Calculated properties

crystal & functional & remark & atomic adsorption energy with respect to the isolated atom (negative means binding) [eV] \\
\hline
isolated Ir(ads) on biaxially strained Cu(100) (ε = −1.5%, compressive) & RPBE & the same calculation in r2SCAN+rVV10 missed its lab check on metal adatoms & -4.278 \\